{"formula": "WVS3Se", "sg": "P3m1", "xc": "LDA", "electronic DOS in a window of about ±0.4 eV centered on the Fermi energy [states/eV per atom]": 0.408, "near-EF spin polarization [%]": -5.73, "largest on-site spin moment [Bohr magnetons]": 0.465}
{"formula": "ZrTaHf2S8", "sg": "P3m1", "xc": "rVV10", "electronic DOS in a window of about ±0.4 eV centered on the Fermi energy [states/eV per atom]": 0.263, "Hill shear modulus [GPa]": 26.20, "aggregate Young's modulus Y (VRH) [GPa]": 64.85, "elastic stiffness constant C11 [GPa]": 137.7, "elastic stiffness constant C12 [GPa]": 30.00, "elastic stiffness constant C13 [GPa]": 11.61}
{"formula": "Zr3Ge4", "sg": "Cmcm", "case": "+2% biaxial strain parallel to (100)", "xc": "r²SCAN", "electronic DOS in a window of about ±0.4 eV centered on the Fermi energy [states/eV per atom]": 0.401, "strain energy [meV/atom]": 8.947, "direction-averaged in-plane stress σip (positive for tension) [GPa]": 3.781}
{"formula": "Al4NiCo5Nb2", "sg": "I4/mmm", "xc": "HSE", "electronic DOS in a window of about ±0.4 eV centered on the Fermi energy [states/eV per atom]": 0.292}
{"formula": "Mo2NbSi3C6", "sg": "P3m1", "xc": "TASK", "electronic DOS in a window of about ±0.4 eV centered on the Fermi energy [states/eV per atom]": 0.374}
{"formula": "W2V6Ti3Ta", "sg": "R-3m", "case": "R-3m ordering, 38% unlike pairs", "xc": "GGA-PBEsol", "electronic DOS in a window of about ±0.4 eV centered on the Fermi energy [states/eV per atom]": 1.504, "energy per atom referenced to the R3m atomic arrangement [meV/atom]": -0.152}
{"formula": "SnTe2", "sg": "Pa-3", "xc": "r²SCAN+rVV10", "remark": "doubtful", "electronic DOS in a window of about ±0.4 eV centered on the Fermi energy [states/eV per atom]": 0.527}
{"formula": "V2NbCr3N6", "sg": "P3m1", "xc": "GGA-PBEsol", "remark": "doubtful", "electronic DOS in a window of about ±0.4 eV centered on the Fermi energy [states/eV per atom]": 0.619, "near-EF spin polarization [%]": -1.51, "largest on-site spin moment [Bohr magnetons]": 2.268}
{"formula": "NiIr3Si2", "sg": "Ibam", "xc": "r²SCAN", "electronic DOS in a window of about ±0.4 eV centered on the Fermi energy [states/eV per atom]": 0.601, "energy per atom referenced to the P-4m2 atomic arrangement [meV/atom]": 13.94}
{"formula": "ordered NpOI0.25Br0.75", "sg": "I4mm", "xc": "rev-vdW-DF2", "remark": "doubtful", "electronic DOS in a window of about ±0.4 eV centered on the Fermi energy [states/eV per atom]": 1.792, "near-EF spin polarization [%]": 99.87}
{"formula": "Mn2B", "sg": "Fddd", "case": "+3% biaxial strain parallel to (100), zero out-of-plane strain", "xc": "r²SCAN", "electronic DOS in a window of about ±0.4 eV centered on the Fermi energy [states/eV per atom]": 1.058, "strain energy [meV/atom]": 36.54, "direction-averaged in-plane stress σip (positive for tension) [GPa]": 21.29}
{"formula": "Sn2La5O12", "sg": "C2/m", "xc": "GGA-PBEsol", "electronic DOS in a window of about ±0.4 eV centered on the Fermi energy [states/eV per atom]": 0.837}
{"formula": "Sn2MoHfSe8", "sg": "C2/m", "xc": "r²SCAN+rVV10", "electronic DOS in a window of about ±0.4 eV centered on the Fermi energy [states/eV per atom]": 0.374, "near-EF spin polarization [%]": 41.11, "largest on-site spin moment [Bohr magnetons]": 1.708}
{"formula": "Pt5CrP", "sg": "P4/mmm", "case": "FM ordering", "xc": "r²SCAN-L", "electronic DOS in a window of about ±0.4 eV centered on the Fermi energy [states/eV per atom]": 0.693, "near-EF spin polarization [%]": 67.29, "largest on-site spin moment [Bohr magnetons]": 3.205}
{"formula": "W10O29", "sg": "P2/m", "case": "+3.6% shear strain between [001] and [010]", "xc": "GGA-PBEsol", "electronic DOS in a window of about ±0.4 eV centered on the Fermi energy [states/eV per atom]": 0.117, "tangential stress [GPa]": 2.192}
{"formula": "Mg2Ni10As3P", "sg": "C2", "xc": "optB88-vdW", "electronic DOS in a window of about ±0.4 eV centered on the Fermi energy [states/eV per atom]": 0.613}
{"formula": "Ba2TiRuO6", "sg": "I4/mmm", "xc": "r²SCAN", "electronic DOS in a window of about ±0.4 eV centered on the Fermi energy [states/eV per atom]": 0.232, "near-EF spin polarization [%]": -98.40, "largest on-site spin moment [Bohr magnetons]": 1.247}
{"formula": "GaCo6Fe5", "sg": "Cmmm", "case": "[001], [010] shear strain component = +0.75%", "xc": "HSE", "electronic DOS in a window of about ±0.4 eV centered on the Fermi energy [states/eV per atom]": 0.135, "near-EF spin polarization [%]": 80.05, "largest on-site spin moment [Bohr magnetons]": 3.246}
{"formula": "HfSi6C3Ge4", "sg": "Cm", "xc": "GGA-PBEsol", "electronic DOS in a window of about ±0.4 eV centered on the Fermi energy [states/eV per atom]": 0.229}
{"formula": "ordered Hf1.5Zr3Ti1.5FeSe2", "sg": "P31m", "case": "at 3 GPa", "xc": "MS-B86bl", "electronic DOS in a window of about ±0.4 eV centered on the Fermi energy [states/eV per atom]": 0.749}
{"formula": "La4IrO7", "sg": "C2/m", "xc": "r²SCAN+rVV10", "electronic DOS in a window of about ±0.4 eV centered on the Fermi energy [states/eV per atom]": 0.214}
{"formula": "Ru4YSi6", "sg": "I-42m", "xc": "r²SCAN", "electronic DOS in a window of about ±0.4 eV centered on the Fermi energy [states/eV per atom]": 0.355}
{"formula": "ZnIrCrTi", "sg": "F-43m", "case": "all spins aligned parallel", "xc": "GGA-PBEsol", "electronic DOS in a window of about ±0.4 eV centered on the Fermi energy [states/eV per atom]": 0.424, "near-EF spin polarization [%]": -59.11, "largest on-site spin moment [Bohr magnetons]": 2.783}
{"formula": "MnTiWReTa4", "sg": "Pmm2", "xc": "GGA-PBEsol", "electronic DOS in a window of about ±0.4 eV centered on the Fermi energy [states/eV per atom]": 0.731}
{"formula": "TiS2", "sg": "C2/m", "xc": "OFR2", "electronic DOS in a window of about ±0.4 eV centered on the Fermi energy [states/eV per atom]": 0.194}
{"formula": "Y2LaO4", "sg": "Cmcm", "xc": "HSE", "remark": "doubtful: the average over energy may be far from the value at the Fermi level itself, and can even change the other way", "electronic DOS in a window of about ±0.4 eV centered on the Fermi energy [states/eV per atom]": 0.131}
{"formula": "Pt3Ti2S4Se6", "sg": "P3m1", "xc": "rev-vdW-DF2", "electronic DOS in a window of about ±0.4 eV centered on the Fermi energy [states/eV per atom]": 0.371}
{"formula": "NbSn2TiSe8", "sg": "P3m1", "case": "-1% biaxial strain parallel to (0001)", "xc": "vdW-DF-cx", "electronic DOS in a window of about ±0.4 eV centered on the Fermi energy [states/eV per atom]": 0.333}
{"formula": "Ni7PtCoFe3", "sg": "Pmmm", "case": "+0.5% biaxial strain parallel to (001)", "xc": "r²SCAN", "electronic DOS in a window of about ±0.4 eV centered on the Fermi energy [states/eV per atom]": 0.565, "near-EF spin polarization [%]": -50.57, "largest on-site spin moment [Bohr magnetons]": 3.143}
{"formula": "RuTiBa4O8", "sg": "Cmmm", "case": "ε_[010] = -1%, uniaxial", "xc": "GGA-PBEsol", "electronic DOS in a window of about ±0.4 eV centered on the Fermi energy [states/eV per atom]": 0.265, "near-EF spin polarization [%]": -89.65, "largest on-site spin moment [Bohr magnetons]": 1.307, "strain energy [meV/atom]": 0.776, "uniaxial stress (tension positive) [GPa]": -1.617}
{"formula": "Sn4Cu3Ag9", "sg": "Pm", "case": "-4.5% biaxial strain parallel to (010), zero out-of-plane strain", "xc": "LDA", "electronic DOS in a window of about ±0.4 eV centered on the Fermi energy [states/eV per atom]": 0.234}
{"formula": "ordered Sn0.75Si0.75Ge0.5C", "sg": "P3m1", "case": "at 1 GPa", "xc": "rVV10", "electronic DOS in a window of about ±0.4 eV centered on the Fermi energy [states/eV per atom]": 0.137}